Calculated properties

Rb2AuBr (space group R-3m) | GGA-PBEsol | ε(0): 6
GaLiPdZr (space group I-4m2) | r²SCAN (remark: doubtful) | ε(0): 26
Al4GaP5 (space group I-4m2), in the unit cell of GaAl4As5 | GGA-PBEsol | ε(0): 12
Ba4SiGeS4Se4 (space group Pm), +0.75% uniaxial strain along [010] | r²SCAN | ε(0): 12